{"formula": "MgCdHgS3", "sg": "No. 44", "case": "(010) surface plane, film thickness 4.1 Å", "xc": "DFT-HSE06", "ionization potential [eV]": 6.5}
{"formula": "HfSnO4", "sg": "I-4m2", "case": "neutral Sn vacancy, 30-atom cell", "xc": "DFT-r2SCAN", "theoretical widest gap near the Fermi level [eV]": 2.466, "theoretical gap between filled and empty levels [eV]": 1.111}